DFT results

With r²SCAN, we obtain for the fcc/B20 interface with Ir(111) ∥ CoSi(001) (stack given from the bottom upwards, 15:5 matched surface cells, coherency strain up to 1%, azimuthal misorientation 3° between successive crystals' close-packed rows) (remark: an idealized interface) a net Bader charge per area of the lower Ir of -4.6 e/nm² and a net Bader charge per area of the upper CoSi of 4.6 e/nm².